First-principles data

Calculations on S trapped at a vacancy of Al in NiAl (Pm-3m) (S next to 8 Ni and 6 Al, including the vacancy's formation, S taken from S2 gas, removed Al referred to the pure element) with r²SCAN+rVV10 on rescaled r²SCAN geometries (remark: not checked against measurements) yield a solution energy E_sol excluding zero-point energy of 1.94 eV and a ΔE_sol (with r2SCAN ZPE correction) of 1.93 eV.